Simulation summary

trigonal YAl3Cl12 [P3112], (10-10) facet, terminated by 2 Cl, with 2 Cl (out of YCl2), 2 Al, 2 Cl, 2 Cl, 2 Cl and Y2Cl6 beneath, from the bulk band edges by HSE06 => electron affinity 3.8 eV
Rb4Zr6CCl18 [C2/m], (110) surface, ending in Rb over Cl and Cl, from the bulk band edges by HSE06 => electron affinity 2.9 eV